First-principles data

Within binary-encounter-Bethe (BEB) theory on Hartree-Fock orbitals with an ωB97M-V threshold, gaseous MgCp (name: (cyclopentadienyl)magnesium) (remark: not checked against measurements) is found to have an electron-impact ionization rate coefficient (Maxwellian electrons, kT = 2 eV) of 1.9e-15 m³/s, an electron-impact ionization rate coefficient (Maxwellian electrons, kT = 3 eV) of 8.6e-15 m³/s, an electron-impact ionization rate coefficient (Maxwellian electrons, kT = 5 eV) of 3.5e-14 m³/s and an electron-impact ionization rate coefficient (Maxwellian electrons, kT = 10 eV) of 1.3e-13 m³/s.

Within r2SCAN, an O atom (neighbours Ga at 1.84 Å (which has 4 O), In at 2.16 Å (3 O), In at 2.19 Å (6 O); 2.89 Å from the defect) at an O vacancy (charge +1; the missing O was bonded to 2 In and 1 Zn; nearest metals In at 2.1 Å, Zn at 2.5 Å, In at 2.5 Å, Ga at 3.1 Å and Ga at 3.6 Å) in a-InGaZnO4 at a low density of 4.75 g/cm³ (remark: not checked against measurements; a learned potential made the glass; this form is never the stable one in HSE06) is found to have an isotropic ¹⁷O hyperfine coupling of -104 MHz, a principal ¹⁷O hyperfine value (smallest in size) of -93.0 MHz, a principal ¹⁷O hyperfine value (middle in size) of -94.0 MHz and a principal ¹⁷O hyperfine value (largest in size) of -124 MHz.

Within PBE0-D3(BJ)//ωB97X-D3(BJ), the gas-phase dissociative electron attachment e⁻ + AsH2(NHMe) → AsH2⁻ + NHMe (remark: not checked against measurements) is found to have a thermochemical threshold energy at 0 K of 1.26 eV.

Within r2SCAN+rVV10, the band of the Si-I stretch of I bonded to Si (mixed with the skeletal bend at SiH2 bonded to I and N; one mode per cell) at the reacting site after the step N-H* + SiH2I2 → N-SiH2I* + HI on (0001)-oriented β-Si3N4 with 6.0 NH2 and 6.0 NH surface species per nm² (1.5 nm² cell) (remark: such values missed their lab check in r2SCAN+rVV10; the product may have lower forms; less sure, as it couples to atoms that were held) is found to have a harmonic wavenumber of 341 cm-1 and a harmonic wavenumber with D in place of H of 328 cm-1.

H at the Σ5 (310)[001] symmetric tilt grain boundary in fcc Rh (one solute atom per 0.91 nm²) was studied in RPBE (remark: the same calculation in r2SCAN missed its lab check), where its segregation energy from an interstitial site in bulk Rh (negative if bound) (most stable site) equals -0.30 eV.

A surface Si atom (bonded to 2 Si and Ge, and to F of the adsorbate; 2.9 Å below the adsorbate-free surface's top heavy atom) beside reacted ClF3 (split into Cl (on Si) and 3 × F (on Si)) on (100)-oriented Si0.5Ge0.5 in the 2×1 dimer reconstruction with one chemisorbed H at every dimer atom (coverage 0.82 per nm²) was studied in HSE06 ΔSCF on r2SCAN+rVV10 geometries (remark: one random arrangement of the alloy; other products may be lower), where its core-level Si 2p3/2 binding energy (from the vacuum level of the adsorbate-free surface, calibrated to one measured line) equals 105.05 eV and its core-level Si 2p3/2 binding-energy shift (relative to the substrate's own line) equals 1.05 eV.

Within HSE06-D3(BJ)//r2SCAN+rVV10, the reaction SiH4(g) → SiH3* + H* (dissociative adsorption) at neighbouring atoms of two dimers in one row (bare Si and bare Si) on otherwise H-covered Si(001) with a (2×1) reconstruction (2.36 nm² cell) (remark: r2SCAN+rVV10 missed its lab check on barriers; the saddle may be that of another motion) is found to have an activation barrier (from the adsorbed state) of 0.16 eV, a transition-state energy (relative to the separated reactants) of -0.20 eV, a reverse barrier of 2.41 eV and an overall barrier (largest rise from any state to a later one) of 0.16 eV.

gaseous Rh(acac)(cod)⁺ (doublet, cation of: (acetylacetonato)(1,5-cyclooctadiene)rhodium) was studied in ωB97X-D3(BJ), where its Hirshfeld charge on the Rh atom equals 0.59 e, its Hirshfeld charge on the acetylacetonato ligand equals -0.03 e, its Hirshfeld charge on the 1,5-cyclooctadiene ligand equals 0.44 e, its Hirshfeld spin population on the Rh atom equals 0.94, its Hirshfeld spin population on the acetylacetonato ligand equals 0.04 and its Hirshfeld spin population on the 1,5-cyclooctadiene ligand equals 0.02.

Within HSE06//r2SCAN+rVV10, HF-adsorbed α-quartz SiO2(0001) (7.0 molecules/nm², initially bare with Si–O–Si termination) (1.44 nm² cell) (remark: a rebuilt layer, which a real surface needn't reach) is found to have a highest occupied level of the slab's upper half (relative to vacuum) of -9.29 eV and a lowest unoccupied level of the slab's upper half (relative to vacuum) of -1.28 eV.

the gas-phase ligand-exchange reaction SiF4 + BH3 → SiHF3 + BH2F was studied in transition-state theory with Eckart tunneling on CCSD(T)//ωB97X-D3(BJ) (remark: not checked against measurements), where its log10 of the rate constant in cm³ molecule⁻¹ s⁻¹ (100 °C, high-pressure limit) equals -23.2, its log10 of the rate constant in cm³ molecule⁻¹ s⁻¹ (200 °C, high-pressure limit) equals -21.0, its log10 of the rate constant in cm³ molecule⁻¹ s⁻¹ (300 °C, high-pressure limit) equals -19.5 and its log10 of the rate constant in cm³ molecule⁻¹ s⁻¹ (400 °C, high-pressure limit) equals -18.5.

the clean AlN(10-10) surface after uptake of 13.0 Cl atoms/nm² (0.93 nm² cell) was studied in rev-vdW-DF2//r2SCAN+rVV10 (remark: a rebuilt layer, which a real surface needn't reach), where its shift of the vacuum level from the unmodified surface (against the potential deep in the slab) equals 2.23 eV.

Within binary-encounter-Bethe (BEB) theory on Hartree-Fock orbitals with an ωB97M-V threshold, gaseous TaO2I (name: iododioxotantalum) (remark: not checked against measurements; Hartree-Fock's electronic state may differ from DFT's) is found to have a peak total electron-impact ionization cross section of 11.3 Å² and an electron energy at the peak of the ionization cross section of 73 eV.